Calculated properties

compound; space group; case; method; remark; result
Hf3SnO8; P2; -; DFT-r2SCAN; -; lattice thermal conductivity in its best direction at 300 K by the Boltzmann equation in r2SCAN 13.13 W/(m K)
wurtzite GeSi; P63mc; temperature: 300; Boltzmann equation in PBEsol; -; "mean lattice thermal conductivity at 300 K by the Boltzmann equation in PBEsol 90.79 W/(m K); lattice thermal conductivity in its worst direction at 300 K by the Boltzmann equation in PBEsol 81.95 W/(m K); ratio of the best direction's lattice thermal conductivity to the worst's at 300 K by the Boltzmann equation in PBEsol 1.16; mean width of the phonons, as a share of their frequency, at 300 K by the Boltzmann equation in PBEsol 0.19 %; share of the lattice thermal conductivity that is tunnelling between modes at 300 K by the Boltzmann equation in PBEsol 0.04 %"
BiNOF6; R3; -; r2SCAN+rVV10; -; formation energy -1.56 eV per atom
RbCrVO3F3; Cc; -; r2SCAN+U; -; volume 14.0 Å³ per atom
ThSn2O6; Pca2_1; (130) slab; DFT-r2SCAN; -; surface energy 1.36 J/m²
Tb5P2S3; Immm; -; DFT-r2SCAN; -; "density 7.19 g/cm³; energy above competing phases 2 meV/atom; states at Fermi level 0.32 per eV per atom"
Ta5CN4; P-6m2; -; DFT-r2SCAN; -; bulk modulus 346 GPa
GePS; Pnma; -; DFT-r2SCAN; -; bulk modulus 25 GPa
VFe5AlSi3; R3m; (11-20) slab, non-spin-polarized; DFT-r2SCAN; -; work function 4.88 eV
chalcopyrite MnGeP2; -; (213) slab; DFT-r2SCAN; may be polar; surface energy 1.06 J/m²
CoSbSe; Pca21; (010) surface, no spin; DFT-r2SCAN; -; surface energy 0.68 J/m²
NaPd3Pb5; P6/mmm; -; DFT-r2SCAN; -; "density 9.90 g/cm³; energy above competing phases 76 meV/atom; cohesive energy 3.26 eV/atom; states at Fermi level 0.51 per eV per atom"
NaNbS2; P6_3/mmc; -; r2SCAN+rVV10; -; "density 4.23 g/cm³; energy above competing phases -61 meV/atom; cohesive energy 4.96 eV/atom"
ThCoGe; Pnma; -; DFT-r2SCAN; -; "density 10.49 g/cm³; energy above competing phases 51 meV/atom; cohesive energy 5.40 eV/atom; states at Fermi level 0.16 per eV per atom"
Al2B3; R-3m; -; anisotropic Eliashberg theory in r2SCAN; -; superconducting temperature by anisotropic Eliashberg theory in r2SCAN, with any correction for spin-orbit coupling 3.0 K
Ni2Cr2Ge2O9; P-3c1; (0001) slab; DFT-r2SCAN; -; surface energy 1.60 J/m²
InPS; P2_13; -; DFT-r2SCAN; -; "density 4.60 g/cm³; energy above competing phases 122 meV/atom; cohesive energy 3.30 eV/atom"
ordered Cs2Hg0.5Cd0.5Sn; P4_2/m; -; DFT-HSE06; -; calculated band gap 0.99 eV
TlSbSe2; C2/c; -; r2SCAN+rVV10; -; "shear modulus 9 GPa; Young's modulus 25 GPa"
Li2CrO3; C2/m; -; r2SCAN+U; -; volume 8.2 Å³ per atom
MgCdInAsSe2; P6_3mc; -; ensemble Monte Carlo (on r2SCAN's valleys corrected by HSE06); -; "fall of the electrons' velocity between the field of its maximum and twice that field 27 %; maximum drift velocity of electrons 2.13 10⁷ cm/s; field at which electrons reach 90% of their maximum velocity 14 kV/cm; electron mobility along the field by Monte Carlo 1800 cm²/(V s); field at the electrons' peak velocity 20 kV/cm; mean energy of electrons at 100 kV/cm 1.159 eV"
Ba2AlTaO6; Fm-3m; temperature: 300, mass of: Ba, mass: 87.6; Boltzmann equation in r2SCAN, with Ba's mass set to 87.6; -; "mean lattice thermal conductivity at 300 K by the Boltzmann equation in r2SCAN, with one element's mass changed 7.90 W/(m K); lattice thermal conductivity in its best direction at 300 K by the Boltzmann equation in r2SCAN, with one element's mass changed 7.90 W/(m K); lattice thermal conductivity in its worst direction at 300 K by the Boltzmann equation in r2SCAN, with one element's mass changed 7.90 W/(m K); ratio of the best direction's lattice thermal conductivity to the worst's at 300 K by the Boltzmann equation in r2SCAN, with one element's mass changed 1.00; mean lattice thermal conductivity with one isotope of each element at 300 K by the Boltzmann equation in r2SCAN, with one element's mass changed 7.92 W/(m K); mean width of the phonons, as a share of their frequency, at 300 K by the Boltzmann equation in r2SCAN, with one element's mass changed 1.84 %"
Tl4BaSe7; P4212; -; an independent-particle absorption spectrum (r2SCAN+rVV10, shifted to HSE06's gap); by direct transitions alone, 0.12 eV above the indirect gap; photon energy at which absorption reaches 1 per μm 1.33 eV
Lu3BS6; Cmc21; gap: HSE06; r2SCAN+D3 with the gap of HSE06, with independent particles; -; "highest principal long-wave refractive index 2.52; energy of the single oscillator that stands for its dispersion 6.4 eV"